crystal; space group; case; theory; result
CuPO3; R-3; electrons; HSE06+SOC; "S (900 K, doping 1e+18 cm⁻³) -615 μV/K; S (900 K, doping 1e+19 cm⁻³) -417 μV/K; S (900 K, doping 1e+20 cm⁻³) -224 μV/K; S (900 K, doping 1e+21 cm⁻³) -59 μV/K"
Na3AsS3 (sodium thioarsenite); P213; -; r2SCAN; "elastic stiffness constant C11 42.0 GPa; elastic stiffness constant C12 16.8 GPa; elastic stiffness constant C44 15.1 GPa"